First-principles data

Task: estimate the r2SCAN meta-GGA result for Ti$_{15}$Si$_9$C [P6$_3$mc].
Answer: states at the Fermi level per eV per atom of its element (Ti 3d) 0.86, states at the Fermi level per eV per atom of its element (Si 3p) 0.078 and states at the Fermi level per eV per atom of its element (C 2p) 0.067

Q: What does r²SCAN+rVV10 give for La(OH)Br$_2$ [P2$_1$/m]?
A: The theoretical least direct gap is 4.14 eV.

Task: estimate the r²SCAN+U result for BaNi3(CO3)4 [R32].
Answer: formation energy -1.70 eV per atom

Task: estimate the r2SCAN meta-GGA result for Na$_4$Pm$_3$TbS$_8$ [R$\bar{3}$m].
Answer: energy above hull 2 meV/atom and density 4.12 g/cm³